At the r²SCAN level, bcc cobalt shows a total magnetic moment per atom of 1.94 μ_B/atom. In experiments on it, the saturation moment per atom is 1.41 μB (bcc).